Computed values

| Compound | Space group | System | Functional | Remark | Result |
|---|---|---|---|---|---|
| ordered Zn$_{0.25}$Hg$_{0.75}$Te | No. 31 | - | Stillinger-Weber (force field) | - | cell volume per atom 32.3 Å³/atom |
| Fe2B | I4/mcm | Pd substituting for Fe, 1 in 16 | SOGGA | doubtful: it includes the strain energy of another functional's geometry | energy of substitution 1.07 eV |
| HfMoZr4N6 | Pm | - | DFT (PBEsol) | - | calculated bandgap energy 0.00 eV |
| Al$_4$PAsSb$_2$ | No. 156 | (11$\bar{2}$0) surface, film thickness 4.1 Å | DFT-LDA | - | valence band maximum below the vacuum level 5.67 eV |
| NaNb3O8 | Ibam | Ti substituting for Nb (8-fold site), 1 in 6 | LAK | - | calculated largest eigenvalue gap in the neighborhood of the Fermi level 2.716 eV; calculated HOMO-LUMO gap 0.000 eV |
| Sc$_2$Ge$_2$Se$_5$ | No. 8 | (010) surface, film thickness 5.5 Å | r2SCAN+SOC | doubtful: it includes the strain energy of another functional's geometry | γ$_{surf}$ 0.20 J/m2 |
| AgZn$_2$GaO$_4$ | No. 121 | neutral Ga-on-Ag antisite defect, relative to the pure elements, supercell of 32 atoms | r2SCAN meta-GGA | - | E$_{form}$ -0.49 eV |
| Pb$_4$O$_2$SBr$_2$ | No. 12 | free-standing 2D crystal, 2-layer stack | HSE06 hybrid DFT | - | CBM depth below vacuum 3.38 eV |
| SbTeCl | No. 156 | free-standing 2D crystal, 2-layer stack | HSE06+D3(BJ) | doubtful | valence band maximum below the vacuum level 7.20 eV |
| Nb$_4$ZnAlC$_2$ | No. 187 | neutral Zn-on-C antisite defect, relative to the pure elements, supercell of 32 atoms | r2SCAN+SOC | - | E$_{form}$ 5.52 eV |
| Sc$_4$GaAlN$_2$ | No. 187 | (11$\bar{2}$0) surface, film thickness 8.0 Å | DFT (PBEsol) | - | vacuum work function 2.76 eV |
| Pb4MgTe3Se2 | I4mm | - | HSE06 hybrid DFT | - | cell volume per atom 31.4 Å³/atom |